Compound, Symmetry, Theory, N(E_F) with SOC [per eV per atom]
Ca4Ga2Sn5, No. 10, r2SCAN, 0.27